Calculated properties

* clean InP(001)-(2×4), heterodimer-terminated, reaction SbH3(g) → SbH2* + H* (dissociative adsorption; SbH2 goes to the In atom and H to the P atom) at the two atoms of one dimer (bare In and bare P), slab area 2.77 nm² per cell: r2SCAN+rVV10 (remark: charges from the smooth valence density) Bader charge of the reacting In atom at the transition state 0.49 e, Bader charge of the reacting P atom at the transition state -0.63 e, Bader charge of the reacting Sb atom at the transition state 0.43 e, Bader charge of the reacting H atom at the transition state -0.07 e